First-principles data

Compound; Symmetry; Case; Functional; Remark; Result
(001)-oriented HfCoSi2 surface; Cmcm; d_slab = 7.8 Å; TASK; -; calculated energy band gap 0.0 eV
(100)-oriented ordered Cd0.6Zn0.4Te surface; I-4m2; d_slab = 8.9 Å; r²SCAN; -; surface energy per unit area 0.3 J/m^2
Ti6Fe3CoZn2; I4mm; -; GGA-PBEsol; -; formation energy -0.4 eV per atom
Th2S2SeH2; R-3m; sheet, 3 layers; HSEsol; -; CBM depth below vacuum 4.3 eV
Sr2MgGa3Al4; C222; Ba substituting for Sr, 1 in 6; HSE; -; ΔE_sub -0.1 eV
(001)-oriented SrMgAu surface; Pnma; d_slab = 4.5 Å; MS1; doubtful: it includes the strain energy of another functional's geometry; surface energy per unit area 0.6 J/m^2
TaTiSi; P4/mbm; -; HSE; -; "elastic stiffness constant C33 365.7 GPa; elastic stiffness constant C44 162.6 GPa; Poisson's ratio νH in the Hill approximation 0.210; longitudinal sound speed in the polycrystalline material 6.457 km s⁻¹; polycrystalline transverse sound velocity 3.910 km s⁻¹; elastic-constant Debye temperature TD 514.9 K"
Mo2CrRuN4; P3m1; -; SevenNet-0 (machine-learned potential); without LO-TO splitting; highest-frequency Γ mode without LO–TO splitting 679 cm^-1